Formula  Symmetry  Case  Method  Remark  m_e* [m_e]
Na5InO4  P2/m  -  DFT-PBEsol  -  0.26
In4Ga3P3As4  R3m  -  hybrid DFT (HSE06)  -  0.06
Hf2PtS4Se2  P3m1  -  rVV10  -  0.64
LGSe  P-4m2  -  BEEF-vdW  -  0.17
RbGaPH  P63mc  -  r2SCAN+D3(BJ)  -  0.16
Hf2TiS3Se3  P3m1  -  optPBE-vdW  doubtful: the gap is so narrow that the bands may be inverted  1.02
PtTeClF  P-1  -  r2SCAN+rVV10  -  0.64
ordered Rb0.5Na0.5AgTe  P-3m1  -  optB88-vdW  -  0.09
LiNbRhGa  F-43m  -  DFT (r2SCAN)  -  0.29
CuAlW2O8  C2/c  -  DFT (r2SCAN)  -  1.57
Ca4O4Br3Cl  Cm  -  r2SCAN+D3(BJ)  doubtful  1.34
LiCuGa2Se4  I-4  -  r2SCAN+D4  -  0.16
TaS2H  R3m  -  rVV10  doubtful  0.70
RbAlBr3Cl3  P1  -  r2SCAN+D3(BJ)-ATM  doubtful  1.14
CdBi2HfO6  R3  -  r2SCAN+D3(BJ)-ATM  -  0.83
rock-salt NaBr  Fm-3m  -1% uniaxial strain along [110]  DFT (LDA)  -  0.29
Rb2Sb2SSe3  P1  -  TASK  -  0.65
CuBi2F8  C2/m  -  r2SCAN+rVV10  doubtful  3.09
Li4Sr3Sn2N6  C2/m  -  DFT (r2SCAN)  -  0.26
PbSi4C5  I-4  -  DFT (LDA)  -  0.35
ordered Zn0.5Cd0.5N6  P1  -  MGGAC  -  1.25
Pb6CdTe7  I4/mmm  -  r2SCAN-L  -  0.22
In6AlAs7  R3m  -  DFT (r2SCAN)  -  0.02
YPO2S  P3m1  -  DFT-PBEsol  -  0.64